DFT results

Al2SeS (R3m) was studied in PBE+D3, where its m_h* (harmonic average over directions) equals 0.529 m_0, its Voigt–Reuss–Hill shear modulus equals 20.05 GPa, its E_Hill equals 50.32 GPa, its C11 equals 103.2 GPa and its C12 equals 26.35 GPa. Sr3ZrTiRuO9 (P3m1, no. 156) (-1.6% uniaxial deformation along [0001]) was studied in MACE-MPA-0 (machine-learned potential), where its elastic strain energy equals 1.760 meV per atom and its σ_uniaxial (tensile > 0) equals -2.686 GPa.